{"compound": "Sr2TmRuO6 (strontium thulium ruthenium oxide)", "space_group": "P21/c", "method": "DFT-HSE06", "remark": "4f levels left out", "calculated band-gap energy [eV]": 2.33}
{"compound": "K3LaEr2Se6 (potassium lanthanum erbium selenide)", "space_group": "C2/m", "method": "r²SCAN+rVV10", "electron DOS effective mass [m₀]": 1.4, "Nc at 300 K [cm⁻³]": 4.1e+19, "ΔE to next CB [eV]": 0.26, "hole mass [m₀]": 0.81, "hole DOS mass mdh [m₀]": 1.5, "VB effective density of states at 300 K [cm⁻³]": 4.4e+19}